{"compound": "Ag3SbO4", "space_group": "P4122", "method": "r2SCAN", "remark": "has imaginary modes; may be too low, without LO-TO splitting", "highest phonon frequency ω_max [cm^-1]": 635}
{"compound": "Ag2ZnSnTe3S", "space_group": "Cm", "method": "r2SCAN+rVV10", "remark": "may be too low, without LO-TO splitting", "highest phonon frequency ω_max [cm^-1]": 301}
{"compound": "Ba2PdH4", "space_group": "Pnma", "method": "r2SCAN", "highest phonon frequency ω_max [cm^-1]": 1343, "mean phonon frequency [cm^-1]": 467, "θ_D (from mean phonon frequency) [K]": 895, "width of the largest phonon bandgap [cm^-1]": 583, "zero-point energy [meV atom⁻¹]": 86.8, "c_V(298 K) [kJ/(kg K)]": 0.307}
{"compound": "HoPS", "space_group": "Pnma", "method": "r2SCAN", "highest phonon frequency ω_max [cm^-1]": 422, "mean phonon frequency [cm^-1]": 214, "θ_D (from mean phonon frequency) [K]": 411, "width of the largest phonon bandgap [cm^-1]": 36, "zero-point energy [meV atom⁻¹]": 39.8, "c_V(298 K) [kJ/(kg K)]": 0.296}